Calculated properties

Crystal	Space group	Case	Theory	Electronic DOS in a window of about ±0.4 eV centered on the Fermi energy [states/eV per atom]
IrCoCu₂Al₆	P3m1, trigonal	Ni on the Cu site (next to 8 Al and 3 Co), with 25% nickel	DFT-LDA	0.347
Sr2Ag4SnGe3	P-4m2	-	HSEsol	0.357